Calculated properties

transition-state theory on rev-vdW-DF2//r2SCAN+rVV10 gives the reaction O-H* + Ru(C6H6)(chd) → O-Ru(C6H6)(chd·H)* (Ru(C6H6)(chd) = (benzene)(1,3-cyclohexadiene)ruthenium) on amorphous SiO2 surface bearing 4.1 OH groups per nm² (lateral cell area 1.45 nm², under 10 Pa of gas) (remark: this method missed its lab check on sticking probabilities; a lower path may exist; one patch of a glass that a learned potential made; the slab has a lower form) a Arrhenius activation energy of the reaction from the adsorbed state (250 °C) of 0.61 eV, a log10 of the rate constant of the reaction from the adsorbed state in s⁻¹ (250 °C) of 6.7, a log10 of the reverse rate constant in s⁻¹ (250 °C) of 5.3 and a log10 of the forward rate per site in s⁻¹, ignoring the reverse reaction (250 °C) of 0.9.
transition-state theory on ωB97M-V//r2SCAN+rVV10 gives the reaction O-H* + HfCl4 → O-HfCl3* + HCl at a full inhibitor layer of bis(dimethylamino)dimethylsilane (bound by SiMe2(NMe2)2 + H* → SiC4H12N* + C2H7N; 2.0 per nm²), less one molecule per cell, on β-Si3N4(0001) with surface group densities of 6.0 nm⁻² (OH) and 6.0 nm⁻² (NH) (lateral cell area 1.50 nm², under 10 Pa of gas) (remark: not checked against measurements; from a constrained structure, not a true saddle; the slab has a lower form; with estimated vibrations) a Arrhenius activation energy of the reaction from the adsorbed state (250 °C) of 1.56 eV, a log10 of the rate constant of the reaction from the adsorbed state in s⁻¹ (250 °C) of -1.9 and a log10 of the reaction probability per collision (250 °C) of -3.1.